r2SCAN with spin–orbit coupling predicts that ThNAt (P4/nmm, #129) has a VB spin splitting of 0.00 meV, a valence-band spin-splitting coefficient α of 0.00 eV Å, a spin splitting ΔCB of 0.00 meV and a conduction-band spin-splitting constant α of 0.00 eV Å.
r²SCAN predicts that KSrReH9 (Pnma, #62) has a total DOS at the Fermi energy calculated with SOC of 0.12 per eV per atom.